Computed values

Q: What does PBEsol give for ZrHfO$_{2}$Se$_{2}$ [Pmm2, No. 25] (under 4 GPa pressure) (remark: doubtful)?
A: The mean high-frequency relative permittivity is 10.72 and the directionally averaged long-wavelength refractive index is 3.275.

Task: estimate the r2SCAN result for MgPb$_{5}$Se$_{3}$S$_{3}$ [P4/mmm, No. 123] (remark: doubtful).
Answer: mean high-frequency relative permittivity 13.47 and directionally averaged long-wavelength refractive index 3.670

Task: estimate the HLE16 result for zirconium titanium platinum silicide (ZrTi$_{2}$Pt$_{3}$Si$_{3}$) [P3m1, No. 156] (remark: doubtful).
Answer: mean high-frequency relative permittivity 20.97 and directionally averaged long-wavelength refractive index 4.579

Task: estimate the PBEsol result for cesium rhodium sulfide (CsRhS$_{2}$) [R$\bar{3}$m, No. 166] (remark: doubtful).
Answer: mean high-frequency relative permittivity 11.15 and directionally averaged long-wavelength refractive index 3.340

Q: What does PBEsol give for Zr3Pt4P4 [I-42m] (remark: doubtful)?
A: The mean high-frequency relative permittivity is 18.38 and the directionally averaged long-wavelength refractive index is 4.287.

Q: What does PBEsol give for HfTi7N8O4 [Imm2] (remark: doubtful)?
A: The mean high-frequency relative permittivity is 8.786 and the directionally averaged long-wavelength refractive index is 2.964.

Task: estimate the PBEsol result for AuAs$_{3}$O$_{8}$ [C2/m, No. 12] (remark: doubtful).
Answer: mean high-frequency relative permittivity 4.703 and directionally averaged long-wavelength refractive index 2.169

Task: estimate the PBEsol result for YBiO4 [I41/amd] (remark: doubtful).
Answer: mean high-frequency relative permittivity 5.992 and directionally averaged long-wavelength refractive index 2.448

Task: estimate the PBEsol result for Cd$_{3}$SbBr$_{3}$ [Pm, No. 6] (remark: doubtful).
Answer: mean high-frequency relative permittivity 6.929 and directionally averaged long-wavelength refractive index 2.632

Q: What does PBEsol give for AuRhO2 [R-3m] (remark: doubtful)?
A: The mean high-frequency relative permittivity is 15.71 and the directionally averaged long-wavelength refractive index is 3.964.

Task: estimate the PBEsol result for CsTlIn2ICl3 [P1] (P1 order with 45% unlike pairs).
Answer: mean high-frequency relative permittivity 4.899 and directionally averaged long-wavelength refractive index 2.213

Q: What does LDA give for ScInB$_{2}$N$_{4}$ [P3m1, No. 156] (remark: doubtful)?
A: The mean high-frequency relative permittivity is 7.269 and the directionally averaged long-wavelength refractive index is 2.696.